- otherwise hydrogen-terminated 4H-SiC(000-1) surface with steps one bilayer high, reaction C3H8(g) → CH(CH3)2* + H* (dissociative adsorption) at two neighbouring atoms of a step's edge (bare Si and bare Si), 2.62 nm² cell: r2SCAN+rVV10 QTAIM (Bader) charge of the reacting C atom at the transition state -0.34 e, QTAIM (Bader) charge of the reacting H atom at the transition state 0.06 e
- Nb5Ga13 (Cmmm), r2SCAN structure, axes c < a < b: PBEsol Sharvin conductance per unit area through the (001) plane 0.327 ×10¹⁵ S/m², Sharvin conductance per unit area through the (100) plane 0.267 ×10¹⁵ S/m², Sharvin conductance per unit area through the (010) plane 0.185 ×10¹⁵ S/m², Sharvin conductance per unit area through the (110) plane 0.267 ×10¹⁵ S/m², Sharvin conductance per unit area through the (101) plane 0.286 ×10¹⁵ S/m², Sharvin conductance per unit area through the (011) plane 0.327 ×10¹⁵ S/m²
- reaction Ni(acac)2(g) + 2 SiH4(g) → NiSi2(s) + 2 CH3C(O)CHCCH2(g) + 3 H2(g) + 2 H2O(g), acac: acetylacetonate: ωB97M-V with measured sublimation enthalpies and rev-vdW-DF2's formation energy of the solid (remark: this method missed its lab check) reaction enthalpy at 298 K 1.56 eV
- InAs (space group F-43m) doped with 2.8×10²⁰ cm⁻³ Si occupying 1.56% of the In sublattice, periodic array of neutral dopants, at the undoped r2SCAN+rVV10 lattice, no spin-orbit coupling: r2SCAN (remark: not checked against measurements) computed band gap of the pristine host 0.128 eV
- rutile-type TiO2–SnO2 superlattice with (001) interfaces, 3 and 3 cation planes in turn, stress-free, space group Amm2, the ideal rutile cell's axes a ≤ b: r2SCAN+rVV10 (remark: not checked against measurements; undoped rutile TiO2 comes out much too soft) average a-axis polar displacement of titanium atoms 0.066 angstrom, average b-axis polar displacement of titanium atoms 0.066 angstrom, mean polar displacement Δ_Ti along c 0.000 angstrom
- the gas-phase reaction PMe2(SMe) → PMe2 + SMe: PBE0-D3(BJ) (remark: not checked against measurements) bond dissociation enthalpy at 298 K 274.0 kJ mol⁻¹, reaction entropy ΔS_r (298 K, 1 bar) 164 J/(mol K)
- gas-phase reaction WH6 + H2O → WH5(OH) + H2: ωB97M-V//PBE0-D3(BJ) (remark: not checked against measurements) reaction enthalpy at 298 K -144.1 kJ mol⁻¹, reaction Gibbs free energy at 298 K and 1 bar -138 kJ mol⁻¹, reaction Gibbs free energy at 500 K and 1 bar -134 kJ mol⁻¹, reaction Gibbs free energy at 700 K and 1 bar -132 kJ mol⁻¹
- pristine β-Si3N4(0001), surface Si atom (bonded to 3 N, and to C of the adsorbate; 0.2 Å below the adsorbate-free surface's top heavy atom) beside intact adsorbed RuCp2, coverage 0.67 per nm²: r2SCAN+rVV10 (remark: the surface is metastable, as it has a lower form; partly dissociated, with a bond stretched by over 18%) minimum Si–N bond length 1.63 angstrom, largest bonded Si–N distance 1.84 angstrom, Si(surface)-C(adsorbate) bond distance 1.97 angstrom
- gaseous Re(O)Me, name: methyloxorhenium: CCSD(T)//ωB97X-D3(BJ) (remark: not checked against measurements; spin-contaminated) EA_v 1.14 eV
- H diffusion along the Σ5 (210)[001] symmetric tilt grain boundary in fcc Rh: r2SCAN (remark: this method missed its lab check) substitutional H energy relative to the most stable H site there 1.03 eV, energy difference between interstitial H and the most stable state of H there 0.00 eV
- amorphous In-Zn oxide (In:Zn = 1:1), O atom (bonded to 1 In and 2 Zn at 1.89 to 2.07 Å), defect-free, quenched sample 2: HSE06 on r2SCAN geometries (remark: such values missed their lab check; a learned potential made the glass) NQCC C_Q for ¹⁷O 4.99 MHz
- α-quartz SiO2 (P3221, #154), Zn atom occupying a Si lattice site (ZnSi), net spin 1 μB at charge -1 and 0 μB at charge -2: HSE06 offset ΔQ of the potential energy curve minima for charge states -1 and -2 2.45 amu^½ Å, maximum atomic displacement between charge states -1 and -2 0.23 angstrom
- TiBr3* dissociation to TiBr2* + Br* over Si-terminated TiSi(210) (lattice constants b < c < a): r2SCAN+rVV10//rev-vdW-DF2 (remark: the same calculation in rev-vdW-DF2 missed its lab check) activation energy from the adsorbed reactant 0.59 eV
- SiH2(NMe2)2 adsorbed on amorphous Al2O3 with 7.2 OH per nm², coverage 0.90 per nm², intact: r2SCAN+rVV10 (remark: one small patch, and a learned potential made the glass; the surface is metastable, as it has a lower form) net charge of the adsorbed species by Bader partitioning 0.03 e, change in vacuum level on adsorption -0.89 eV
- a-InGaZnO4, O atom (neighbours Zn at 1.88 Å (which has 4 O), Zn at 1.89 Å (3 O), In at 2.18 Å (6 O); 2.64 Å from the defect) at interstitial H (charge -1; as H on metal; nearest metals Ga at 1.6 Å, Zn at 1.8 Å, Zn at 2.9 Å, Zn at 3.2 Å and Zn at 3.3 Å): LAK on r2SCAN geometries (remark: such values missed their lab check; a learned potential made the glass; the structure isn't a minimum in HSE06; usually not the lowest form at this charge) NQCC C_Q for ¹⁷O 3.86 MHz, η (EFG) 0.18
- GeH4 adsorbed on bare bixbyite In2O3(111), coverage 0.56 per nm², reacted: split into GeH3 (on O) and H (on O), 1 Ge-H bond opened: rev-vdW-DF2//r2SCAN+rVV10 (remark: not checked against measurements; electrons probably enter the slab's conduction band, so it's sensitive to the cell and method; other products may be lower) reactive adsorption energy E_ads vs. gas-phase adsorbate (more negative = stronger binding) -1.08 eV